ZrWN2 (P-6) | LAK | density of states within about 0.4 eV of the Fermi energy 0.151 states/eV per atom